Calculated properties

SrAl2Ge2O8 in P-3, N substituting for O (2-fold site), 1 in 24 / MACE-MPA-0+D3(BJ) (machine-learned potential) / energy of substitution 4.91 eV
chromium gallium carbide MAX phase, tantalum dopant on a gallium site, 1 out of 8 / MACE-MPA-0 (machine-learned potential) / energy of substitution 0.23 eV
A15 V3Pt, lead dopant on a platinum site, 1 out of 8 / PET-OMat-S (machine-learned potential) / energy of substitution 2.95 eV
D022 vanadium trialuminide, strontium dopant on a vanadium site, 1 out of 9 / PBEsol / energy of substitution 3.37 eV
BaMg2Ag2Ga2 in R-3m, indium dopant on a gallium site, 1 out of 8 / HSE06 / energy of substitution 0.02 eV
AgTaCl6 in R-3, gold dopant on a silver site, 1 out of 4 / MACE-MPA-0 (machine-learned potential) / energy of substitution 1.30 eV
Cu4In3Sn in Pmm2, lead dopant on an indium site (site 2 of 3), 1 out of 12 / PET-OMAD-S (machine-learned potential) / energy of substitution 0.32 eV
MgCdTe2 in R3m, Ga substituting for Mg (site 1 of 2), 1 in 8 / HSE06 (remark: doubtful: it includes the strain energy of another functional's geometry) / energy of substitution 2.15 eV